Calculated properties

We ran r²SCAN on a Ga atom (bonded to 4 O; 3.68 Å from the defect) at an O vacancy holding one H (charge +1; as H on metal; the missing O was bonded to 3 In; nearest metals In at 2.2 Å, In at 2.2 Å, In at 3.0 Å, Zn at 3.2 Å and In at 3.7 Å) in low-density a-InGaZnO4 (ρ = 4.75 g/cm³) (remark: such values missed their lab check; a learned potential made the glass) and found that its quadrupole coupling C_Q of ⁷¹Ga is 19.6 MHz and its field-gradient asymmetry η is 0.64.
When the gas-phase electron-impact dissociative ionization ReF6 + e⁻ → F⁺ + ReF5 + 2e⁻ is calculated with B2GP-PLYP-D3(BJ)//ωB97X-D3(BJ) (remark: not checked against measurements), the thermochemical threshold energy at 0 K is 21.34 eV.
When vacancy-mediated magnesium diffusion on the molybdenum sublattice in bcc Mo (path: the lowest for long-range travel) is calculated with GGA-PBEsol (remark: a rival form or path lies close; this method missed its lab check), the migration barrier at a hydrostatic volume change of -1.5% is 1.343 eV, the migration barrier at a hydrostatic volume change of +1.5% is 1.348 eV, the migration barrier at -2% biaxial strain in the (110) plane in the most favourable orientation is 1.243 eV, the migration barrier at +2% biaxial strain in the (110) plane in the most favourable orientation is 1.286 eV, the migration barrier at -1% strain under uniaxial stress along [100] in the most favourable orientation is 1.330 eV and the migration barrier at +1% strain under uniaxial stress along [100] in the most favourable orientation is 1.336 eV.
We ran optB88-vdW//rev-vdW-DF2 on the reaction CH2OH* → HCHO* + H* on Al/Co-terminated CoAl(110) (remark: not checked against measurements) and found that its reaction energy (each species adsorbed separately) is -0.92 eV.
We ran r²SCAN+rVV10 on polar orthorhombic Hf0.5Zr0.5O2 (space group 29) with a cation-site Ti fraction of 12.5% (σ = 0, Hf14Zr14Ti4O64 SQS (one configuration), monodomain, direction 1 = longest axis, direction 3 = +P defined from the fluorite structure) (remark: not checked against measurements) and found that its piezoelectric constant e31 is -3.48 C/m², its piezoelectric constant e32 is -2.54 C/m², its piezoelectric constant e15 is -0.53 C/m² and its piezoelectric constant e24 is 0.70 C/m².
We ran r²SCAN on Pt_i in alpha-quartz SiO2 (charge 0, atom: Si with 4 O at 1.64 to 1.80 Å and 1 Pt at 2.31 Å, 2.3 Å from the defect) and found that its Bader charge of Si (ground state) is 3.14 e and its change in the Bader charge of Si (from the perfect crystal) is -0.09 e.
When aqueous [Fe(C6H5O3)(H2O)4]²⁺ (octahedral, sextet, ligand bound by 1 carbonyl O and 1 phenolic O; ligand, in any protonation state: maltolate) is calculated with ωB97M-V/SMD//B3LYP-D4 with no outer waters, the HOMO energy is -8.947 eV, the LUMO energy (may be a diffuse state) is -1.979 eV, the continuum solvation energy is -809.0 kJ/mol and the dipole moment (about the center of mass) is 13.62 D.
We ran HSE06 on a Ge vacancy near the interface of pseudomorphic Si0.75Ge0.25 on Si(001) (4.9 Å into the Si0.75Ge0.25 from interface 1, at a site bonded to 1 Ge + 3 Si) (remark: one site in one model) and found that its net spin moment (charge state -2) is 0.00 μB and its shortest distance across the vacancy, Si-Si (charge state -2) is 2.67 Å.
When a single Ir atom adsorbed on the bare (001) surface of W2N in the tetragonal β-Mo2N structure (with any surface reaction taken into account) is calculated with r²SCAN+rVV10 (remark: this method missed its lab check; it reacts with the surface, and a lower structure may well be missing; the slab's magnetism may be an artefact; the surface is metastable, as it has a lower form), the binding energy against the free atom (positive if bound) is 7.74 eV.
We ran r²SCAN on r²SCAN+rVV10 geometries on a Hf atom (bonded to 4 Cl and H) of intact adsorbed HfCl4 on Si0.5Ge0.5(100)-(2×1) slab whose dimer atoms each carry one H (at a coverage of 0.82/nm²) (remark: one random arrangement of the alloy) and found that its Bader charge of Hf (ground state) is 2.31 e.
We ran r²SCAN+rVV10 on W(NtBu)2(NMe2)2 adsorbed on bare cubic TaN(100), distorted (associative (non-dissociative) adsorption at 0.65 nm⁻²) (remark: the thin slab distorts; the surface is metastable, as it has a lower form; at best metastable, as a reacted form is lower in r2SCAN+rVV10; a bond of the surface opens) and found that its shortest bond from adsorbate N to surface Ta is 2.15 Å, its shortest bond from adsorbate W to surface N is 1.94 Å, its largest change in W-N bond length on adsorption is 0.264 Å and its largest change in C-N bond length on adsorption is 0.050 Å.
When a Ta atom (bonded to 6 N at 2.20 to 2.28 Å; 4.4 Å into the electrode from the electrode's outer plane) in a stack of TaN(001)–amorphous HfO2–TaN(001) junction with O added at an areal density of 4.8 nm⁻² is calculated with PBEsol ΔSCF on r²SCAN geometries (remark: atoms' shifts narrowly missed their lab check; one small model of the interface; the stack has a lower, rebuilt form), the difference of the Ta 4f binding energy from that of gaseous TaF5 (the solid's counted from the Fermi level, and the gas's from the vacuum level) is -11.40 eV, the core-level Ta 4f binding-energy shift (relative to the mean line inside the electrode) is -0.01 eV, the initial-state part of the Ta 4f shift (relative to the mean line inside the electrode) is -0.01 eV and the final-state (screening) part of the Ta 4f shift (relative to the mean line inside the electrode) is 0.00 eV.
When the reaction iPr-dad* → CH3CH(CH3)NCHCNCH(CH3)CH3* + H* on Co/Si-terminated CoSi(100) (iPr-dad: 1,4-diisopropyl-1,4-diazabutadiene) is calculated with rev-vdW-DF2, the C-H distance in the transition state (breaking bond) is 1.48 Å, the magnitude of the transition state's imaginary frequency (rigid slab) is 998 cm-1, the net Bader charge on the adsorbate in the transition state is -1.45 e and the zero-point correction to the forward barrier is -0.17 eV.
We ran harmonic transition-state theory on optB88-vdW//rev-vdW-DF2 on the reaction SiCl3N(C(CH3)(NCH(CH3)2))(CH(CH3)2)* → iPr-amd* + SiCl3* on Si-terminated NiSi2(111) (iPr-amd: N,N'-diisopropylacetamidinate) (remark: the same calculation in rev-vdW-DF2 missed its lab check on barriers; the saddle is mainly another motion than the bond's breaking) and found that its log10 of the backward rate constant in s⁻¹ (300 °C, per site at unit coverages) is -6.6 and its log10 of the reaction probability per collision from the gas (300 °C) is -9.2.
When the reaction Ru(C2H5)Cp(CO)* → Ru(C2H5)(Cp)* + CO* on Ru(0001) is calculated with RPBE//rev-vdW-DF2, the activation barrier from the adsorbed reactant is 0.02 eV.
When Ru_Ti in tetragonal C1 N1 Ti2 (#141) (atomically ordered alloy) is calculated with r²SCAN, the Bader charge of Ru is 0.85 e, the magnetic moment of Ru is 0.0 μB, the relaxation volume is 0.0 Å³, the shortest Ru-C distance is 2.07 Å and the shortest Ru-N distance is 2.17 Å.
When HCHO adsorbed on N/Ti-terminated TiN(100) is calculated with r²SCAN+rVV10//rev-vdW-DF2 (remark: the same calculation in rev-vdW-DF2 missed its lab check), the adsorption energy (negative if bound) is -1.66 eV and the formation energy (against CH4(g), H2O(g) and H2(g)) is 0.95 eV.
When HCl/β-Si3N4(0001) with 6.0 nm⁻² Si–H and 6.0 nm⁻² NH (associative (non-dissociative) adsorption at 0.67 nm⁻²) is calculated with ωB97M-V//r²SCAN+rVV10 (remark: not checked against measurements), the adsorption energy (negative if bound) is -0.27 eV.
We ran r²SCAN with HSE06 band edges on Al_i in Si-I (remark: a further charge may be stable; a charge may not be stable; a lower state may be missing) and found that its highest stable charge is 2 e.
When the reaction Si-H + HBr → Si-Br + H2 of one molecule with one Si-H bond in hydrogenated amorphous silicon carbonitride (a-SiCN:H, 39 at.% H, Si36N22C28H54 cell) (one site selected for low final-state energy, d(Si–H) = 1.49 Å, attacked Si with 1 H and 3 N neighbors, leaving H with 1 Si) is calculated with rev-vdW-DF2 on r²SCAN+rVV10 geometries (remark: not checked against measurements; the glass is a bond-switching model), the energy of the molecule beside the bond before it reacts (relative to the free gas and the empty glass) is 0.33 eV.
When the gas-phase dissociation ZnMeI⁻ → ZnI + CH3⁻ is calculated with ωB97M-V//ωB97X-D3(BJ) (remark: not checked against measurements), the dissociation energy at 0 K is 3.41 eV.
When the reaction Si-F + NH3 → Si-NH2 + HF of one molecule with one Si-F bond in fluorosilicate glass (SiOF) with 7 atomic percent fluorine (model composition Si36F8O68) (for one representative 1.58 Å bond, attacked Si with Si–F 1.58 Å and Si–O 1.60, 1.61 and 1.61 Å, leaving F bonded to 1 Si) is calculated with transition-state theory on r²SCAN+rVV10 (remark: not checked against measurements; the glass is a bond-switching model; no tunnelling or back reaction), the log10 of the prefactor in s⁻¹ (including the zero-point term, 900 °C) is 11.9.
We ran r²SCAN+rVV10//PBE0-D3(BJ) on the gas-phase reaction Mo(CH2CHCH2)4 → Mo(CH2CHCH2)2 + CH2CHCH2CH2CHCH2 (remark: not checked against measurements; a ground state's spin is unsure) and found that its reaction enthalpy at 298 K is 226.3 kJ/mol.
We ran HSE06 on wz-AlN with La on 16.7% of all cation sites, ordered into alternate cation layers along c (Al40La8N48 supercell, cell relaxed to zero stress, no domain walls) (remark: not checked against measurements) and found that its elastic constant C11 is 281 GPa, its elastic constant C12 is 119 GPa, its elastic constant C13 is 102 GPa, its elastic constant C33 is 316 GPa and its elastic constant C44 is 66 GPa.
We ran r²SCAN on ruthenium diffusion by exchange with a vacancy in hexagonal Si3 Ti5 (#193) (substitutional on the Ti site, paired with a Ti vacancy, chemical potentials limited by the elemental phases or spontaneous vacancy formation, competing compounds neglected) (remark: this method missed its lab check; diffusion in real samples may be far faster) and found that its activation energy of diffusion with equilibrium vacancies (Ti-rich) is 5.80 eV and its activation energy of diffusion with equilibrium vacancies (Si-rich) is 4.50 eV.
When orthorhombic Ba1 In2 Pt1 (#63) (structure optimized with r2SCAN, axes chosen so that b > c > a) is calculated with r²SCAN with spin–orbit coupling + Boltzmann transport with a constant mean free path (remark: the same calculation in r2SCAN missed its lab check; the mean Hall coefficient's sign depends on the scattering that is assumed), the ordinary weak-field Hall coefficient at 295 K (negative if electron-like) (field along a) is -5.49 ×10⁻¹⁰ m³/C, the ordinary weak-field Hall coefficient at 295 K (negative if electron-like) (field along b) is 3.61 ×10⁻¹⁰ m³/C, the ordinary weak-field Hall coefficient at 295 K (negative if electron-like) (field along c) is 0.776 ×10⁻¹⁰ m³/C and the ordinary weak-field Hall coefficient at 295 K (negative if electron-like) (averaged over directions) is -0.367 ×10⁻¹⁰ m³/C.
When a layer of Rh adatoms on Si-terminated RhSi (011) (MnP-type, axes b < a < c) (lateral cell area: 1.58 nm²) is calculated with r²SCAN+rVV10//rev-vdW-DF2 (remark: not checked against measurements; lies above a mixture of thinner and denser layers in rev-vdW-DF2), the mean formation energy per adsorbate (2.5 per nm², against Rh(s)) is 0.56 eV and the mean formation energy per adsorbate (5.1 per nm², against Rh(s)) is 0.51 eV.
We ran r²SCAN on tetragonal (P42/nmc) Hf0.5Zr0.5O2 with Ca on 3.12% of the cation sites and compensating vacancies on 1.56% of the O sites (clamped to the polar phase's (001) plane at 0% biaxial strain, in its own lowest orientation, one quasi-random Zr16Hf15CaO63 cell) (remark: the same calculation in r2SCAN+rVV10 missed its lab check; functionals disagree widely) and found that its mean static permittivity (at fixed strain) is 82.4, its static permittivity normal to the film (at fixed strain, with its fourfold axis in the film's plane) is 121.1, its lowest principal static permittivity (at fixed strain) is 19.1, its middle principal static permittivity (at fixed strain) is 105.3 and its highest principal static permittivity (at fixed strain) is 122.7.
When F_C in 4H-SiC (4H polytype, charge -1, on the C site with 4 Si at 1.88 to 1.90 Å, atom: Si with 3 C at 1.85 Å and 3 Si at 2.50 to 2.52 Å, 2.5 Å from the defect) is calculated with PBEsol ΔSCF on r²SCAN geometries (remark: such values missed their lab check; the frozen core may make Si's shifts 10 to 20% too large), the core-level Si 2p binding-energy shift (relative to the same site in the perfect crystal) is -1.35 eV and the core-level Si 2p binding-energy shift (relative to the mean over Si's sites in the perfect crystal) is -1.32 eV.
When the cleavage of the Si–Si bond in the Si cluster model SiH2(SiH3)-SiH3 by HF in water (reactants plus 3 explicit H2O, etchant conc. 1 M, direct non-adduct route) is calculated with PBE0-D3(BJ)/SMD//B3LYP-D4 (remark: this method missed its lab check), the Gibbs energy of the reactant complex relative to the separated reactants (25 °C) is 27.6 kJ/mol, the Gibbs energy of the transition state relative to the separated reactants (Si-F forms, Si-Si breaks and 3 H transfers, 25 °C) is 108.6 kJ/mol and the Gibbs energy of the product complex relative to the separated reactants (25 °C) is -22.0 kJ/mol.
We ran HSE06 on CsCl-type RhBe (r2SCAN-optimized geometry) and found that its mean Fermi velocity is 11.3 ×10⁵ m/s.
When the P-4m2 phase of Si3Ge with antimony substituted for 3.12% of its germanium atoms (3.8×10²⁰ dopants per cm³) (non-SOC calculation, ordered alloy host at its undoped r2SCAN lattice constants, periodic neutral impurity array) is calculated with r²SCAN (remark: not checked against measurements), the band velocity relative to the undoped band's (corrected for the array's band folding, at the Fermi surface) is 1.01, the spectral weight kept by the unfolded band (at the Fermi surface) is 97 %, the share of the band on Sb (at the Fermi surface) is 4.1 % and the share of the band on the replaced atom before doping (at the Fermi surface) is 1.3 %.